We ran Boltzmann equation in r2SCAN+rVV10 on CdZnSi$_2$As$_4$ in I$\bar{4}$ and found that its r2SCAN BTE coherent share of κ$_{lat}$ at 300 K is 0.81 %, its ratio of maximum to minimum directional lattice thermal conductivity at 300 K from the Boltzmann transport equation with the r2SCAN functional is 1.15, its lowest principal lattice thermal conductivity at 300 K from the phonon Boltzmann equation with r2SCAN force constants is 10.32 W m-1 K-1, its average phonon linewidth-to-frequency ratio at 300 K from the Boltzmann transport equation with r2SCAN is 0.69 % and its mean phonon thermal conductivity κ$_{ph}$ at 300 K calculated using r2SCAN with van der Waals corrections is 11.4 W m-1 K-1.
When GaBr in Cmcm is calculated with r2SCAN+rVV10, the crystal density is 4.70 g/cm3, the energy above the lowest-energy combination of other phases is 109 meV/atom and the cohesive energy (E$_{coh}$) is 2.78 eV/atom.
We ran r2SCAN+rVV10 on AgGeAs in C2 and found that its crystal density is 6.61 g/cm3, its energy above the lowest-energy combination of other phases is 197 meV/atom, its cohesive energy (E$_{coh}$) is 3.27 eV/atom and its density of states at the Fermi energy is 0.10 per eV per atom.
We ran r2SCAN+rVV10 with independent particles and HSE06's gap, where absorption reaches 1 per μm on InSiS$_3$ in P1 (remark: by direct transitions alone, 0.07 eV above the indirect gap) and found that its E(α = 1 μm⁻¹) is 3.60 eV.
When InGa3Sb4 in P-43m is calculated with HSE06 hybrid DFT, the theoretical lowest direct bandgap is 0.53 eV. Experiment gives Ga0.75In0.25Sb (alloy, F-43m) a band gap of 0.5 eV (polycrystal, 300 K, electrical and optical).
We ran r2SCAN meta-GGA on Ce6PaO12 in R-3 (remark: the magnetic order is undecided) and found that its total magnetic moment per atom is 0.3 μB per atom.
We ran Boltzmann transport with scattering in proportion to the density of states (r2SCAN's bands fitted to HSE06's, with spin-orbit coupling) on K2Ni3Se4 in Fddd (temperature: 600, bands: hse06, doping: 19) and found that its thermopower at n = 10¹⁹ cm⁻³ and T = 600 K with a scattering rate proportional to the density of states is -463 μV/K and its Seebeck coefficient α at n$_h$ = 10¹⁹ cm⁻³ and T = 600 K with relaxation time τ ∝ 1/DOS is 441 μV/K.
When SrGa$_2$S$_4$ (strontium thiogallate) in Cccm is calculated with derived from AMSET without the carriers' screening of phonons (r2SCAN's bands fitted to HSE06's, with spin-orbit coupling), and from the phonons' Boltzmann equation (r2SCAN), the ZT_max (n-type, T = 600 K, κ$_{ph}$ scaled from 300 K) is 0.13.
When 1T-LiTiS2 in P-3m1 is calculated with r2SCAN+rVV10 (remark: the magnetic order is undecided), the total magnetic moment per atom is 0.2 μB per atom.
We ran Boltzmann equation in r2SCAN+rVV10, with Bi's mass set to 121.8 on Ga$_2$BiAs in I$\bar{4}$2d (temperature: 300, mass of: Bi, mass: 121.8) and found that its average phonon linewidth-to-frequency ratio at 300 K from the r2SCAN Boltzmann transport equation with the mass of one element modified is 0.69 %, its share of κ$_{lat}$ due to interband phonon tunnelling at 300 K (r2SCAN, Boltzmann equation, mass substitution on one element) is 1.04 %, its r2SCAN BTE 4ph share of heat-carrying phonon scattering at T = 300 K with mass substitution on one element is 12.0 % and its mean free path Λ$_{50}$ at which the normalized cumulative κ$_{lat}$ reaches 0.5 (r²SCAN BTE, one element's mass modified, T = 300 K) is 210.3 nm.
When the (061) surface of W3B2 in Cmmm is calculated with r2SCAN meta-GGA, the WF is 4.9 eV.
When cubic aluminum arsenide is calculated with AMSET without the carriers' screening of phonons (r2SCAN's bands fitted to HSE06's, with spin-orbit coupling), the relative contribution of polar optical phonons to electron scattering in the pure crystal at 600 K is 86 %, the best-to-worst-axis S²σ ratio at 600 K from AMSET, at the electron concentration that maximizes the best-axis S²σ is 1.0, the AMSET power factor at 600 K and optimal electron doping along the most favourable axis is 26.2 μW/(cm K²), the AMSET n-type conductivity at 600 K for n = 10¹⁹ cm⁻³ is 124 S/cm and the μ$_e$ (n = 10¹⁹ cm⁻³, 600 K, AMSET) is 77 cm²/(V s).
When NpPd$_8$ in I4/mmm is calculated with r2SCAN meta-GGA, the atomic volume is 16 Å3/atom.
We ran DFT (PBEsol) on Ta$_2$W$_3$Re$_2$ in I4/mmm and found that its bulk modulus B is 310 GPa.
We ran r2SCAN+rVV10 on the (211) surface plane of Zn$_5$In$_2$Te$_8$ in I$\bar{4}$m2 (remark: perhaps lowered by a distortion) and found that its E$_{surf}$ is 0.5 J m-2.
We ran r2SCAN, intrinsic part, bands filled at 300 K on Ta$_4$N$_5$ in I4/m and found that its r2SCAN spin Hall conductivity with spin polarization parallel to the spin current is 43 ħ/e S/cm and its intrinsic spin Hall conductivity calculated with r²SCAN is -45 ħ/e S/cm.